{"compound": "Sn-doped t-Hf0.5Zr0.5O2 (P42/nmc, 6.25% Sn on cation sites)", "system": "polar-phase (111) in-plane lattice, ε∥ = -2%, this phase in its lowest-energy epitaxial orientation, single quasirandom Hf15Zr15Sn2O64 supercell", "method": "r2SCAN+rVV10", "remark": "the tetragonal cell is distorted, and is tetragonal only on average", "⟨Z*⟩ of Sn [e]": 4.46, "⟨Z*⟩ of Hf [e]": 5.12, "⟨Z*⟩ of Zr [e]": 5.23, "⟨Z*⟩ of O [e]": -2.57}